{"formula": "near-interface Si dangling bond with three Si back-bonds at HfO2/Si(001)", "case": "0.6 Å into the Si from interface 1, the upper (001) face of Si against HfO2, total charge 0, reaction: Si-H → bare Si + H on a nearby anion", "xc": "HISS", "remark": "one path at one site in one model; the same calculation in HSE06 missed its lab check", "forward activation energy [eV]": 1.13, "activation energy for the reverse reaction, Ea,r [eV]": 0.09, "reaction energy [eV]": 1.04}
{"formula": "a Ge dangling bond (backed by three Si) near the interface of SiO2 on relaxed Si0.75Ge0.25(001)", "case": "0.5 Å into the Si0.75Ge0.25 from interface 2, total charge 0, reaction: Ge• + H2O → Ge-OH + H", "xc": "r2SCAN+rVV10", "remark": "one path at one site in one model; the released atom ends up bonded, not free; an end point may not be fully relaxed; not checked against measurements", "forward activation energy [eV]": 1.78}
{"formula": "interfacial O vacancy in the SiO2/Si(001) model 3", "case": "5.7 Å into the amorphous SiO2 from interface 1, total charge 0, reaction: Si-Si + NH3 → Si-NH2 + H-Si", "xc": "r2SCAN+rVV10", "remark": "one path at one site in one model; an end point may not be fully relaxed; may include a change elsewhere in the stack; more than one step, with one saddle converged; the path dips below its start; not checked against measurements", "forward activation energy [eV]": 1.13}
{"formula": "As dangling bond with mixed Al/Ga/In back bonds (one of each) near the As-terminated In0.5Ga0.5As(001)/Al2O3 interface", "case": "1.1 Å into the In0.5Ga0.5As from interface 1, the upper As-terminated (001) face of In0.5Ga0.5As against Al2O3, total charge 0, reaction: As-H + H′2 → As-H′ + HH′", "xc": "r2SCAN+rVV10", "remark": "one path at one site in one model; an end point may not be fully relaxed; more than one step, with one saddle converged; not checked against measurements", "forward activation energy [eV]": 0.71}